1. Co5Si3 (space group P63/mcm), point defect Al_Co (8-fold site), sublattice concentration 1/20: DFT (r2SCAN) density of states N(E) averaged over approximately EF ± 0.4 eV 0.487 states/eV per atom, spin polarisation in the vicinity of the Fermi level -27.87 %, total spin magnetic moment of the cell 14.04 μB, maximum local spin moment 1.252 μB
2. In3Al3P2As4 (space group C222): DFT-PBEsol compression modulus 68 GPa
3. (100)-oriented HgZnS2 surface (space group Pna21), d_slab = 10.2 Å: hybrid DFT (HSE06) IP 6.37 eV
4. (010)-oriented Ga3NPSb surface (space group Cm), d_slab = 7.5 Å: DFT (r2SCAN) E_vac − E_CBM 3.67 eV